Simulation summary

Within PBEsol+DMFT, an oxygen dopant on a nitrogen site (O_N) (6-fold site) in LiBa2Fe2N3 (C2/c) (1-in-12 replacement) is found to have a maximum long-time d-shell magnetic moment in the paramagnetic phase of 2.363 μB and a largest instantaneous d-shell moment m_inst of 2.704 μB.
Within PBEsol+DMFT, a neutral vacancy on the carbon sublattice (V_C) in κ-Co3AlC (Pm-3m) (supercell of 35 atoms) is found to have a maximum long-time d-shell magnetic moment in the paramagnetic phase of 0.300 μB and a largest instantaneous d-shell moment m_inst of 1.451 μB.
Within PBEsol+DMFT, a (010) film of Ag2Cu2TeO6 (about 9 Å thick (on the ordered crystal's own axes), with Cr for the outermost Cu) is found to have a maximum long-time d-shell magnetic moment in the paramagnetic phase of 2.834 μB and a largest instantaneous d-shell moment m_inst of 3.001 μB.
A (110) slab of MnCo3Ga4 (P4/mmm) (3.9 Å thick film) was studied in PBEsol+DMFT, where its maximum long-time d-shell magnetic moment in the paramagnetic phase equals 3.615 μB and its largest instantaneous d-shell moment m_inst equals 3.750 μB.
Within PBEsol+DMFT, a zinc dopant on a copper site (Zn_Cu) in Cu2FeSnS4 (I-42m) (1-in-8 replacement) (remark: not the ground state) is found to have a maximum long-time d-shell magnetic moment in the paramagnetic phase of 3.810 μB and a largest instantaneous d-shell moment m_inst of 3.864 μB.
Within PBEsol+DMFT, rhombohedral BiFeO3 (R3c) is found to have a maximum long-time d-shell magnetic moment in the paramagnetic phase of 4.686 μB and a largest instantaneous d-shell moment m_inst of 4.715 μB.
A (110) slab of Ti2FeCoSb2 (I-42d) (6.2 Å thick film) was studied in PBEsol+DMFT, where its maximum long-time d-shell magnetic moment in the paramagnetic phase equals 1.412 μB, its largest instantaneous d-shell moment m_inst equals 2.090 μB and its m*/m_band equals 2.079.
A (10-11) slab of ZrFe6Ge6 (P6/mmm) (7.6 Å thick film) was studied in PBEsol+DMFT (remark: not the ground state), where its maximum long-time d-shell magnetic moment in the paramagnetic phase equals 1.685 μB and its largest instantaneous d-shell moment m_inst equals 2.272 μB.
Within PBEsol+DMFT, a neutral vacancy on the silicon sublattice (V_Si) (site 1 of 2) in BaSr2Mn2Si4O14 (C2) (supercell of 46 atoms) is found to have a maximum long-time d-shell magnetic moment in the paramagnetic phase of 3.355 μB and a largest instantaneous d-shell moment m_inst of 3.547 μB.
Within PBEsol+DMFT, BaV2MoO8 (C2/m) is found to have a maximum long-time d-shell magnetic moment in the paramagnetic phase of 1.275 μB and a largest instantaneous d-shell moment m_inst of 1.904 μB.
A scandium dopant on a tantalum site (Sc_Ta) in L21 TaCo2Al (1-in-8 replacement) was studied in PBEsol+DMFT, where its maximum long-time d-shell magnetic moment in the paramagnetic phase equals 0.511 μB and its largest instantaneous d-shell moment m_inst equals 1.461 μB.
Within PBEsol+DMFT, a neutral vacancy on the scandium sublattice (V_Sc) in ScTaFe4 (F-43m) (supercell of 24 atoms) is found to have a maximum long-time d-shell magnetic moment in the paramagnetic phase of 1.171 μB and a largest instantaneous d-shell moment m_inst of 2.114 μB.
Within PBEsol+DMFT, MnPt2Sn4 (R-3m) is found to have a maximum long-time d-shell magnetic moment in the paramagnetic phase of 3.620 μB and a largest instantaneous d-shell moment m_inst of 3.746 μB.
Within PBEsol+DMFT, a (10-10) slab of CrPdP (P-62m) (10.9 Å thick film) is found to have a maximum long-time d-shell magnetic moment in the paramagnetic phase of 3.994 μB and a largest instantaneous d-shell moment m_inst of 4.134 μB.
A neutral arsenic-on-rhodium antisite defect (As_Rh) (4-fold site) in MnRh6SiAs3 (P-6m2) (supercell of 33 atoms) was studied in PBEsol+DMFT, where its maximum long-time d-shell magnetic moment in the paramagnetic phase equals 4.015 μB and its largest instantaneous d-shell moment m_inst equals 4.087 μB.
Within PBEsol+DMFT, a (010) slab of PdNi3 (C2/m) (3.9 Å thick film) is found to have a maximum long-time d-shell magnetic moment in the paramagnetic phase of 0.740 μB, a largest instantaneous d-shell moment m_inst of 1.044 μB and a m*/m_band of 4.438.